| Compound | Symmetry | System | Theory | Remark | Result |
|---|---|---|---|---|---|
| PtAg$_2$Ir$_3$ | P4mm | - | PET-OMat-S (machine-learned potential) | - | elastic constant C44 72.17 GPa |
| HfTi$_3$O$_8$ | Cmmm | -0.5% biaxial strain in the (001) plane | GFN1-xTB (tight binding) | - | energy relative to the unstrained cell 0.428 meV/atom; mean in-plane stress, positive in tension -1.400 GPa |
| TaMo$_7$ | C2/m | - | r2SCAN meta-GGA | - | density of states within about 0.2 eV of the Fermi level 0.508 states/eV per atom |
| L12 PtAu$_3$ | - | +1% uniaxial strain along [111], other dimensions held | DFT (PBEsol) | - | calculated band gap 0.00 eV |
| Cu$_2$InGaO$_4$ | P2/m | -1% uniaxial strain along [100] | DFT-LDA | - | longest distance from In to its first shell of neighbours 2.153 Å; mean transverse strain 0.265 % |
| Sn$_2$MgO$_3$ | Cmm2 | - | r2SCAN meta-GGA | - | volume 17.8 Å³ per atom |
| SrAlSn | P$\bar{6}$m2 | - | DFT (PBEsol) | - | density 4.575 g/cm³; mean distance to the nearest neighbour 2.935 Å; lattice constant a 4.571 Å; lattice constant c 4.681 Å; mean distance from the Sn site to its 3 nearest neighbours 2.639 Å |
| WMo | Cmme | +1.6% biaxial strain in the (001) plane | SevenNet-0 (machine-learned potential) | - | volume 16.2 Å³ per atom |
| L12 Ni$_3$Ge | Pm$\bar{3}$m | - | DFT (PBE) | doubtful | density of states within about 0.2 eV of the Fermi level 0.482 states/eV per atom |
| AlTaO$_4$ (aluminum tantalate) | I$\bar{4}$m2 | -1% biaxial strain in the (001) plane | PBE0@PBE | - | calculated smallest direct gap 5.007 eV |
| NbP (niobium phosphide) | I4$_1$md | -2% biaxial strain in the (110) plane | DFT (PBEsol) | - | strain normal to the (110) plane 0.894 % |
| TaVN$_2$ | P3m1 | -3% biaxial strain in the (0001) plane, other dimensions held | DFT-LDA | - | calculated band gap 0.00 eV |
| CuGaO$_2$ (copper gallium oxide) | P4mm | - | DFT-LDA | - | density of states within about 0.2 eV of the Fermi level 0.353 states/eV per atom; mean Fermi velocity 5.214 10⁵ m/s |
| BaAl$_2$ZrO$_6$ | R32 | - | DFT (PBE) | doubtful: it includes the strain energy of another functional's geometry | formation energy -2.94 eV per atom |
| GaAlP2 | Pmc21 | - | DFT (PBEsol) | - | hole mass (harmonic mean over directions) 0.343 m_e |
| WPO$_5$ | Pnma | +2% uniaxial strain along [010], other dimensions held | DFT (PBEsol) | - | mean distance to the nearest neighbour 1.632 Å; shortest distance from O to its first shell of neighbours 1.528 Å; longest distance from O to its first shell of neighbours 1.871 Å |